Calculated properties

formula & system & functional & remark & result \\
\hline
wurtzite-type AlN with indium on 25% of the cation sites, filling adjoining basal planes sequentially & stress-free, Al36In12N48 cell, single domain & DFT-PBEsol & not checked against measurements & piezoelectric constant e33 1.22 C/m²; piezoelectric constant e31 -0.53 C/m²; piezoelectric constant e15 -0.42 C/m²; piezoelectric constant e31,f of a clamped film -0.89 C/m² \\
magnesium- and tantalum-codoped wurtzite AlN, with 25% and 12.5% of cation sites occupied, respectively & (0001) film at +3% biaxial strain, one quasi-random Al30Mg12Ta6N48 cell, single domain & DFT-r2SCAN & not checked against measurements; functionals disagree widely & piezoelectric constant e33 3.17 C/m² \\
polar orthorhombic (Pca21) ZrO2 & (111) film at 0% biaxial strain, single domain, axis 1 the long one and 3 along the polarization as counted from fluorite & DFT-r2SCAN & not checked against measurements & piezoelectric constant e33 -1.49 C/m²; piezoelectric constant e31 -1.94 C/m²; piezoelectric constant e32 -1.91 C/m²; piezoelectric constant e15 -0.31 C/m²; piezoelectric constant e24 0.74 C/m² \\
HfO2:Cr (Pca2₁, 12.5% cation-site substitution, 3.12% of O sites vacant for charge balance) & stress-free, one quasi-random Hf28Cr4O62 cell, single domain, axis 1 the long one and 3 along the polarization as counted from fluorite & DFT (LDA) & not checked against measurements & piezoelectric constant e33 -1.18 C/m²; piezoelectric constant e31 -0.99 C/m²; piezoelectric constant e32 -1.25 C/m²; piezoelectric constant e15 -0.13 C/m²; piezoelectric constant e24 0.57 C/m² \\
La-doped ferroelectric ZrO2 (Pca21, 6.25% cation substitution, 1.56% of O sites vacant for charge compensation) with dopants filling adjacent (001) cation planes one after another & stress-free, Zr30La2O63 cell, single domain, axis 1 the long one and 3 along the polarization as counted from fluorite & DFT-HSE06 & not checked against measurements & piezoelectric constant e33 -1.48 C/m²; piezoelectric constant e31 -1.94 C/m²; piezoelectric constant e32 -2.07 C/m²; piezoelectric constant e15 -0.25 C/m²; piezoelectric constant e24 0.71 C/m² \\
wurtzite-structure GaN with 33.3% of its cation sites occupied by La & (0001) film at 0% biaxial strain, one quasi-random Ga32La16N48 cell, single domain & DFT-PBEsol & not checked against measurements & piezoelectric constant e33 1.14 C/m²; piezoelectric constant e31 -1.12 C/m²; piezoelectric constant e15 -0.76 C/m²; piezoelectric constant e31,f of a clamped film -1.69 C/m² \\
Pca2₁ HfO2 with Ca on 6.25% and Mo on 6.25% of the cation sites & stress-free, one quasi-random Hf28Ca2Mo2O64 cell, single domain, axis 1 the long one and 3 along the polarization as counted from fluorite & DFT (LDA) & not checked against measurements & piezoelectric constant e33 -1.55 C/m²; piezoelectric constant e31 -1.59 C/m²; piezoelectric constant e32 -1.44 C/m²; piezoelectric constant e15 -0.17 C/m²; piezoelectric constant e24 0.77 C/m² \\
wurtzite GaN with Be on 12.5% of the cation sites and Sn on 12.5% of the cation sites & stress-free, one quasi-random Ga36Be6Sn6N48 cell, single domain & DFT-HSE06 & not checked against measurements & piezoelectric constant e33 0.85 C/m²; piezoelectric constant e31 -0.42 C/m²; piezoelectric constant e15 -0.26 C/m²; piezoelectric constant e31,f of a clamped film -0.65 C/m² \\
wurtzite polymorph of ZnO & (0001) film at +1% biaxial strain, single domain & r2SCAN+rVV10 & not checked against measurements & piezoelectric constant e33 1.47 C/m²; piezoelectric constant e31 -0.60 C/m²; piezoelectric constant e15 -0.49 C/m²; piezoelectric constant e31,f of a clamped film -1.42 C/m² \\
Hf0.5Zr0.5O2:Ba (Pca2₁, 6.25% cation-site substitution, 3.12% of O sites vacant for charge balance) & (001) film at +2% biaxial strain, one quasi-random Hf15Zr15Ba2O62 cell, single domain, axis 1 the long one and 3 along the polarization as counted from fluorite & DFT-PBEsol & not checked against measurements & piezoelectric constant e33 -2.19 C/m²; piezoelectric constant e31 -2.94 C/m²; piezoelectric constant e32 -2.54 C/m²; piezoelectric constant e15 -0.79 C/m²; piezoelectric constant e24 0.24 C/m² \\
wurtzite GaN doped with Zn on 12.5% of cation sites and charge-compensated by vacancies on 4.17% of the N sites & stress-free, one quasi-random Ga42Zn6N46 cell, single domain & r2SCAN+rVV10 & not checked against measurements & piezoelectric constant e33 0.80 C/m²; piezoelectric constant e31 -0.45 C/m²; piezoelectric constant e15 -0.31 C/m²; piezoelectric constant e31,f of a clamped film -0.66 C/m² \\
Al,Sc-codoped polar orthorhombic (Pca2_1) Hf0.5Zr0.5O2 with Al on 6.25% and Sc on 6.25% of the cation sites and compensating vacancies on 3.12% of the O sites & stress-free, one quasi-random Hf14Zr14Al2Sc2O62 cell, single domain, axis 1 the long one and 3 along the polarization as counted from fluorite & DFT-HSE06 & not checked against measurements; a more distorted form of the stress-free polar phase is lower & piezoelectric constant e33 -1.69 C/m²; piezoelectric constant e31 -1.02 C/m²; piezoelectric constant e32 -2.26 C/m²; piezoelectric constant e15 -0.05 C/m²; piezoelectric constant e24 1.17 C/m² \\
wurtzite AlN with Ga on 12.5% of the cation sites and Lu on 12.5% of the cation sites & stress-free, one quasi-random Al36Ga6Lu6N48 cell, single domain & DFT-r2SCAN & not checked against measurements & piezoelectric constant e33 1.55 C/m²; piezoelectric constant e31 -0.59 C/m²; piezoelectric constant e15 -0.31 C/m²; piezoelectric constant e31,f of a clamped film -1.17 C/m² \\
HfO2:Ca (Pca2₁, 3.12% cation-site substitution, 1.56% of O sites vacant for charge balance) & stress-free, one quasi-random Hf31CaO63 cell, single domain, axis 1 the long one and 3 along the polarization as counted from fluorite & DFT-r2SCAN & not checked against measurements & piezoelectric constant e33 -1.17 C/m²; piezoelectric constant e31 -1.62 C/m²; piezoelectric constant e32 -1.44 C/m²; piezoelectric constant e15 -0.26 C/m²; piezoelectric constant e24 0.57 C/m² \\
wurtzite AlN with Ca on 4.17% of the cation sites and Ge on 4.17% of the cation sites & stress-free, one quasi-random Al44Ca2Ge2N48 cell, single domain & r2SCAN+rVV10 & not checked against measurements & piezoelectric constant e33 1.48 C/m²; piezoelectric constant e31 -0.58 C/m²; piezoelectric constant e15 -0.34 C/m²; piezoelectric constant e31,f of a clamped film -1.03 C/m² \\
wurtzite Al0.83Sc0.17N with O on 6.25% of the anion sites and compensating vacancies on 2.08% of the cation sites & stress-free, one quasi-random Al39Sc8N45O3 cell, single domain & r2SCAN+rVV10 & not checked against measurements & piezoelectric constant e33 2.20 C/m²; piezoelectric constant e31 -0.68 C/m²; piezoelectric constant e15 -0.28 C/m²; piezoelectric constant e31,f of a clamped film -1.68 C/m² \\
wurtzite GaN with B on 4.17% of the cation sites & (0001) film at -1% biaxial strain, one quasi-random Ga46B2N48 cell, single domain & DFT-PBEsol & not checked against measurements & piezoelectric constant e33 0.60 C/m²; piezoelectric constant e31 -0.51 C/m²; piezoelectric constant e15 -0.33 C/m²; piezoelectric constant e31,f of a clamped film -0.66 C/m² \\
wurtzite-structure AlN with 33.3% of its cation sites occupied by La & (0001) film at +2% biaxial strain, one quasi-random Al32La16N48 cell, single domain & DFT-r2SCAN & not checked against measurements & piezoelectric constant e33 1.26 C/m²; piezoelectric constant e31 -0.68 C/m²; piezoelectric constant e15 -0.63 C/m²; piezoelectric constant e31,f of a clamped film -1.22 C/m² \\
wurtzite-type AlN containing Hf at 6.25% of cation sites and charge-balancing cation vacancies at 2.08% of cation sites & (0001) film at +1% biaxial strain, one quasi-random Al44Hf3N48 cell, single domain & DFT-PBEsol & not checked against measurements & piezoelectric constant e33 2.07 C/m²; piezoelectric constant e31 -0.56 C/m²; piezoelectric constant e15 -0.28 C/m²; piezoelectric constant e31,f of a clamped film -1.39 C/m² \\
wurtzite Al0.67Sc0.33N with Zn on 6.25% of the cation sites and compensating vacancies on 2.08% of the N sites & stress-free, one quasi-random Al29Sc16Zn3N47 cell, single domain & r2SCAN+rVV10 & not checked against measurements & piezoelectric constant e33 2.52 C/m²; piezoelectric constant e31 -0.68 C/m²; piezoelectric constant e15 -0.26 C/m²; piezoelectric constant e31,f of a clamped film -2.28 C/m² \\
wurtzite-structure ZnO with 8.33% of its cation sites occupied by Be & (0001) film at -2% biaxial strain, one quasi-random Zn44Be4O48 cell, single domain & DFT (LDA) & not checked against measurements & piezoelectric constant e33 1.05 C/m²; piezoelectric constant e31 -0.82 C/m²; piezoelectric constant e15 -0.60 C/m²; piezoelectric constant e31,f of a clamped film -1.30 C/m² \\
boron- and yttrium-codoped wurtzite AlN, with 12.5% and 12.5% of cation sites occupied, respectively & stress-free, one quasi-random Al36B6Y6N48 cell, single domain & DFT-r2SCAN & not checked against measurements & piezoelectric constant e33 1.61 C/m²; piezoelectric constant e31 -0.60 C/m²; piezoelectric constant e15 -0.42 C/m²; piezoelectric constant e31,f of a clamped film -1.28 C/m² \\
sodium- and gallium-codoped wurtzite ZnO, with 8.33% and 8.33% of cation sites occupied, respectively & stress-free, one quasi-random Zn40Na4Ga4O48 cell, single domain & DFT-HSE06 & not checked against measurements & piezoelectric constant e33 1.13 C/m²; piezoelectric constant e31 -0.50 C/m²; piezoelectric constant e15 -0.40 C/m²; piezoelectric constant e31,f of a clamped film -1.07 C/m² \\
wurtzite-structure Al0.75Sc0.25N with 8.33% of its cation sites occupied by Ga & (0001) film at -2% biaxial strain, one quasi-random Al32Sc12Ga4N48 cell, single domain & DFT-r2SCAN & not checked against measurements & piezoelectric constant e33 1.49 C/m²; piezoelectric constant e31 -0.73 C/m²; piezoelectric constant e15 -0.41 C/m²; piezoelectric constant e31,f of a clamped film -1.36 C/m² \\
ZrO2:Co (Pca2₁, 6.25% cation-site substitution, 3.12% of O sites vacant for charge balance) & stress-free, one quasi-random Zr30Co2O62 cell, single domain, axis 1 the long one and 3 along the polarization as counted from fluorite & DFT-HSE06 & not checked against measurements & piezoelectric constant e33 -1.05 C/m²; piezoelectric constant e31 -1.73 C/m²; piezoelectric constant e32 -1.71 C/m²; piezoelectric constant e15 -0.27 C/m²; piezoelectric constant e24 0.53 C/m² \\
calcium- and hafnium-codoped wurtzite AlN, with 16.7% and 16.7% of cation sites occupied, respectively & stress-free, one quasi-random Al32Ca8Hf8N48 cell, single domain & DFT-r2SCAN & not checked against measurements & piezoelectric constant e33 1.61 C/m²; piezoelectric constant e31 -0.73 C/m²; piezoelectric constant e15 -0.30 C/m²; piezoelectric constant e31,f of a clamped film -1.54 C/m² \\
magnesium- and hafnium-codoped wurtzite GaN, with 16.7% and 16.7% of cation sites occupied, respectively & (0001) film at +2% biaxial strain, one quasi-random Ga32Mg8Hf8N48 cell, single domain & DFT-PBEsol & not checked against measurements & piezoelectric constant e33 2.30 C/m²; piezoelectric constant e31 -0.37 C/m²; piezoelectric constant e15 -0.16 C/m²; piezoelectric constant e31,f of a clamped film -1.57 C/m² \\
polar orthorhombic (Pca21) ZrO2 with Ti on 12.5% of the cation sites & (001) film at +2% biaxial strain, one quasi-random Zr28Ti4O64 cell, single domain, axis 1 the long one and 3 along the polarization as counted from fluorite & DFT-PBEsol & not checked against measurements & piezoelectric constant e33 -4.00 C/m²; piezoelectric constant e31 -6.52 C/m²; piezoelectric constant e32 -4.79 C/m²; piezoelectric constant e15 -0.54 C/m²; piezoelectric constant e24 0.45 C/m² \\
Gd,Ge-codoped polar orthorhombic (Pca2_1) ZrO2 with Gd on 12.5% and Ge on 6.25% of the cation sites and compensating vacancies on 3.12% of the O sites & stress-free, one quasi-random Zr26Gd4Ge2O62 cell, single domain, axis 1 the long one and 3 along the polarization as counted from fluorite & DFT-r2SCAN & not checked against measurements; the polar phase is strongly distorted; functionals disagree widely & piezoelectric constant e33 -0.50 C/m² \\
zinc- and silicon-codoped wurtzite AlN, with 16.7% and 16.7% of cation sites occupied, respectively & (0001) film at -3% biaxial strain, one quasi-random Al32Zn8Si8N48 cell, single domain & DFT (LDA) & not checked against measurements & piezoelectric constant e33 0.87 C/m²; piezoelectric constant e31 -0.79 C/m²; piezoelectric constant e15 -0.58 C/m²; piezoelectric constant e31,f of a clamped film -1.02 C/m² \\
La,Cl-codoped polar orthorhombic ZrO2 (Pca2₁) with La on 3.12% of cation sites and Cl on 1.56% of anion sites & stress-free, one quasi-random Zr31LaO63Cl cell, single domain, axis 1 the long one and 3 along the polarization as counted from fluorite & r2SCAN+rVV10 & not checked against measurements & piezoelectric constant e33 -1.64 C/m²; piezoelectric constant e31 -1.81 C/m²; piezoelectric constant e32 -1.90 C/m²; piezoelectric constant e15 -0.29 C/m²; piezoelectric constant e24 0.67 C/m² \\
wurtzite Al0.75Sc0.25N with In on 8.33% of the cation sites & stress-free, one quasi-random Al32Sc12In4N48 cell, single domain & r2SCAN+rVV10 & not checked against measurements & piezoelectric constant e33 2.07 C/m²; piezoelectric constant e31 -0.69 C/m²; piezoelectric constant e15 -0.30 C/m²; piezoelectric constant e31,f of a clamped film -1.73 C/m² \\